Task: estimate the r²SCAN result for an In atom (neighbours O at 2.07, 2.08, 2.16, 2.21 and 2.29 Å; nearest metal Zn at 3.01 Å; 4.02 Å from the defect) at an O vacancy (charge +1; the missing O was bonded to 2 In and 2 Zn; nearest metals Zn at 1.9 Å, In at 2.1 Å, In at 2.4 Å, Ga at 3.0 Å and Zn at 3.4 Å) in amorphous InGaZnO4 (remark: not checked against measurements; a learned potential made the glass; it may ionize in a larger cell; this method's Ga and In couplings were 30 to 70% too small in two measured radicals; the isotropic part lacks core polarization; this form is never the stable one in HSE06).
Answer: a_iso(¹¹⁵In) 155 MHz, smallest-magnitude principal value of the ¹¹⁵In hyperfine tensor 154 MHz, intermediate-magnitude principal value of the ¹¹⁵In hyperfine tensor 155 MHz and ¹¹⁵In hyperfine coupling tensor principal component (largest in magnitude) 157 MHz